Simulation summary

[r²SCAN on r²SCAN+rVV10 geometries] a free-standing (-101) film of 8 cation layers cut from monoclinic (P21/c) ZrO2, with 1 × (O replaced by 2 Cl) on each face per 35 Å² cell (remark: not checked against measurements): E_surf (mean of both faces, relative to the crystal and free HCl and H2O at 0 K) = 0.48 J/m2, formation energy relative to bulk monoclinic P21/c and gas-phase HCl and H2O at 0 K = 131.5 meV per cation, reaction energy relative to the bare film per O replaced by 2 Cl, consuming HCl and releasing H2O (negative if favorable) = -2.184 eV, abs. face-to-face vacuum-level offset = 0.00 eV
[r²SCAN+rVV10] a free-standing (11-20) film of 6 cation layers cut from α (corundum, R-3c) Al2O3, indexed on a 4.8 × 4.8 × 13.0 Å cell, with 4 H2O taken up on each face per 36 Å² cell (remark: this method missed its lab check): E_surf (mean of both faces, relative to the crystal and free H2O at 0 K) = -0.49 J/m2, energy of adsorption on the initially bare film, per H2O (negative when energetically favoured) = -1.677 eV
[r²SCAN+rVV10//rev-vdW-DF2] Al2 Pt1 (space group Fm-3m, #225), (111) surface plane, outer planes as cut: Pt/Al/Al/Pt at depths of 0.0/0.9/2.6/3.4 Å (remark: not checked against measurements): E_surf (at mid-range chemical potentials) = 2.64 J/m2
[r²SCAN+rVV10] unsupported 5-cation-layer HfO2 (111) slab cleaved from the monoclinic P21/c phase, 4 H2O adsorbed on each surface per 49 Å² cell (remark: this method missed its lab check): E_surf (mean of both faces, relative to the crystal and free H2O at 0 K) = -0.16 J/m2, energy of adsorption on the initially bare film, per H2O (negative when energetically favoured) = -1.430 eV
[optB88-vdW//rev-vdW-DF2] Pd2 Si1 (space group P-62m, #189), (20-21) surface plane, outer planes as cut: Pd/Pd2Si/Si/Pd at depths of 0.0/0.1/0.4/0.5 Å (remark: not checked against measurements): E_surf (at mid-range chemical potentials) = 1.73 J/m2
[r²SCAN+rVV10] unsupported 5-cation-layer Hf0.5Zr0.5O2 (-111) slab cleaved from the monoclinic P21/c phase, alternating Hf/Zr layers, coverage of 2 H2O per 44 Å² surface cell on each side (remark: this method missed its lab check): E_surf (mean of both faces, relative to the crystal and free H2O at 0 K) = 0.34 J/m2, energy of adsorption on the initially bare film, per H2O (negative when energetically favoured) = -1.499 eV
[LDA on r²SCAN+rVV10 geometries] free-standing (110) film of 16 cation layers cut from zinc blende (F-43m) GaN, hkl relative to a 4.5 Å × 4.5 Å × 4.5 Å cell, unpassivated (remark: not checked against measurements): E_surf (mean of both faces) = 2.12 J/m2, energy relative to bulk wurtzite (P63mc) = 248.2 meV per cation, energy of the crystal that it was cut from relative to the bulk wurtzite (P63mc) phase = 11.4 meV per cation, abs. face-to-face vacuum-level offset = 0.00 eV
[optB88-vdW//rev-vdW-DF2] PdAl (space group P213), (110) surface, outer planes as cut: Al/Al/AlPd/Pd at depths of 0.0/0.4/1.1/1.8 Å (remark: not checked against measurements): E_surf (at mid-range chemical potentials) = 1.73 J/m2
[r²SCAN+rVV10] a free-standing (100) film of 6 cation layers cut from cubic (fluorite, Fm-3m) CeO2, with 2 H2O taken up on each face per 29 Å² cell (remark: this method missed its lab check): E_surf (mean of both faces, relative to the crystal and free H2O at 0 K) = 0.00 J/m2, energy of adsorption on the initially bare film, per H2O (negative when energetically favoured) = -1.762 eV
[LDA on rescaled PBEsol geometries] Al1 Ru1 (space group Pm-3m, #221), (3 -1 1)-oriented surface, unreconstructed, vicinal to Al-ended (100), lowest-energy edge termination in PBEsol at midway chemical potentials, whose least coordinated atom is Al with 6 neighbours, stoichiometric (remark: not checked against measurements): E_surf (chemical potentials midway between the pure elements' limits) = 2.01 J/m2
[LDA on rescaled PBEsol geometries] Al (space group Fm-3m, #225), (354) surface plane, off-cut from (111), not reconstructed (remark: not checked against measurements): E_surf = 1.10 J/m2 [experimental value: Al (fcc, Fm-3m): mean surface energy 1.14 J/m²]
[PBEsol on r²SCAN+rVV10 geometries] anatase TiO2 (001) (bulk I41/amd, free-standing slab, 6 cation layers), 2×2 cell, with 1 × (O replaced by 2 F) on each face per 57 Å² cell (remark: not checked against measurements): E_surf (mean of both faces, relative to the crystal and free HF and H2O at 0 K) = 0.51 J/m2, reaction energy relative to the bare film per O replaced by 2 F, consuming HF and releasing H2O (negative if favorable) = -2.089 eV, abs. face-to-face vacuum-level offset = 0.00 eV
[RPBE on rescaled PBEsol geometries] MoSi2, (3 2 -3) surface, C11b structure, unreconstructed, vicinal to (110) (remark: not checked against measurements): E_surf = 2.19 J/m2
[r²SCAN+rVV10] freestanding 6-cation-layer (-201) slab cleaved from bulk C2/m β-Ga2O3, indexed using lattice parameters 12.2, 3.0 and 5.8 Å, 2×1 simulation cell, 4 HF per 45 Å² added to each of the two surfaces (remark: not checked against measurements): E_surf (mean of both faces, relative to the crystal and free HF at 0 K) = -0.91 J/m2, energy relative to the bulk β (C2/m) phase and free HF at 0 K = -213.0 meV per cation, energy of adsorption on the initially bare film, per HF (negative when energetically favoured) = -1.543 eV
[r²SCAN+rVV10//rev-vdW-DF2] Ni1 Si2 (space group Fm-3m, #225), (111) surface plane, outer planes as cut: Si/Ni/Si/Si at depths of 0.0/0.8/1.6/3.1 Å (remark: not checked against measurements): E_surf = 1.38 J/m2
[rev-vdW-DF2] Pt1 Si1 (space group Pnma, #62), (201) surface plane, outer planes as cut: Pt/Si/Pt/Pt at depths of 0.0/0.2/0.3/1.3 Å, axes: 5.7 × 3.6 × 6.0 Å (remark: not checked against measurements): E_surf (at mid-range chemical potentials) = 1.89 J/m2, E_surf (Si-poor limit) = 1.80 J/m2, E_surf (Si-rich limit) = 1.98 J/m2
[r²SCAN+rVV10//rev-vdW-DF2] Al3 V1 (space group I4/mmm, #139), (101) surface plane, outer planes as cut: Al/Al/Al/V at depths of 0.0/0.9/1.7/2.6 Å, axes: 3.8 × 3.8 × 8.3 Å (remark: not checked against measurements): E_surf (at mid-range chemical potentials) = 2.02 J/m2
[one-shot HSE06 on r²SCAN+rVV10 orbitals and geometries] Pbcn SnO2 (110) slab model (α-PbO2 prototype, 3 cation layers, no substrate), hkl relative to a 4.7 Å × 5.7 Å × 5.2 Å cell, unpassivated (remark: not checked against measurements): E_surf (mean of both faces) = 1.39 J/m2, energy difference ΔE relative to the bulk tetragonal rutile (P42/mnm) phase = 621.7 meV per cation, E_bulk(parent crystal) − E_bulk(rutile, P42/mnm) = 59.5 meV per cation
[LDA on rescaled PBEsol geometries] N1 Ti1 (space group Fm-3m, #225), (3 -1 1)-oriented surface, miscut from (100), not reconstructed, energetically preferred edge in PBEsol at the middle of the chemical potential range, most undercoordinated atom nitrogen with 3 neighbors, 0.5 N atoms per period above the bulk-plus-terrace count (remark: not checked against measurements): E_surf (chemical potentials midway between the pure elements' limits) = 2.93 J/m2
[RPBE on rescaled PBEsol geometries] Cu (space group Fm-3m, #225), (110) surface plane, assuming the surface does not reconstruct (remark: not checked against measurements): E_surf = 1.30 J/m2 [experimental value: Cu (fcc, Fm-3m): mean surface energy 1.7 J/m²]
[r²SCAN+rVV10//rev-vdW-DF2] Al3 Zr1 (space group I4/mmm, #139), (001) surface plane, outer planes as cut: Al2/Zr/Al/Al2 at depths of 0.0/2.1/2.2/4.3 Å, axes: 4.0 × 4.0 × 17.3 Å (remark: not checked against measurements): E_surf (at mid-range chemical potentials) = 1.75 J/m2
[optB88-vdW//rev-vdW-DF2] Si2 V1 (space group P6222, #180), (11-22) surface plane, outer planes as cut: VSi2/VSi2/VSi/Si at depths of 0.0/0.3/0.6/0.7 Å (remark: not checked against measurements): E_surf = 2.15 J/m2